Simulation summary

compound; functional; remark; activation energy from the adsorbed reactant [eV]
decomposition of surface-bound CH2CHCH2 to surface-bound CH2CHCH and hydrogen adatom on Ir(111); rev-vdW-DF2; this method missed its lab check; 0.47
decomposition of surface-bound CH2OH to surface-bound HCHO and hydrogen adatom on Ru(10-11); RPBE//rev-vdW-DF2; -; 0.66
CHNH(a) → CH(a) + NH(a) on the molybdenum (111) surface; rev-vdW-DF2; this method missed its lab check; 0.39
the reaction Rh(cyclo[CH2CH2CHCHCH2CHCHCH])(EtCp)* → Rh(EtCp)* + cyclo[CH2CH2CHCHCH2CHCHCH]* on Rh(211); rev-vdW-DF2; "this method missed its lab check; close to its periodic image, so may depend on the cell's size; the barrier may be far too high, as the path may not begin at the reactant's lowest pose"; 0.83